Simulation summary

Calculations on the Al$_{\mathrm{Hf}}$-Sc$_{\mathrm{Hf}}$ complex in m-hafnium oxide with HSE (remark: the host may rearrange around Al_Hf–Sc_Hf(0); the host may rearrange around Al_Hf(+1); the host may rearrange around Sc_Hf(+1)) yield a binding energy for Fermi level at the host's own trapped hole's level (energy released on pairing) of 1.10 eV.